With BLYP, we obtain for InAgAsCl (No. 156) a calculated largest Eg near the Fermi energy of 0.258 eV and a calculated gap between the highest occupied and lowest unoccupied levels of 0.258 eV.
With DFT-PBEsol, we obtain for a Sn-on-In substitution (Sn_In) in AlGaInP3 (No. 156) (1/4 substitution) a calculated largest Eg near the Fermi energy of 1.120 eV and a calculated gap between the highest occupied and lowest unoccupied levels of 0.000 eV.
Experiment gives Mg0.5Zn0.5O (alloy) a band gap of 4.5 eV (film). Calculations on an Ag-on-Zn substitution (Ag_Zn) in ordered Mg0.5Zn0.5O (No. 156) (1/9 substitution) with r2SCANh yield a calculated largest Eg near the Fermi energy of 2.083 eV, a calculated gap between the highest occupied and lowest unoccupied levels of 0.000 eV, a total magnetic moment per cell of 1 μ_B and a largest on-site spin moment of 0.282 μ_B.
Experiment gives undoped SiC (2H, P63mc) a band gap of 3.33 eV. With DFT (LDA), we obtain for an Al-on-Si substitution (Al_Si) (site 1 of 2) in silicon carbide (No. 187) (1/18 substitution) a calculated largest Eg near the Fermi energy of 1.330 eV and a calculated gap between the highest occupied and lowest unoccupied levels of 0.000 eV.